When the (10-11) surface of HoCo3Cu2 [P6/mmm, #191] (terminated by half a layer of Co, with Cu beneath) is calculated with r2SCAN, the surface formation energy is 2.0 J m⁻².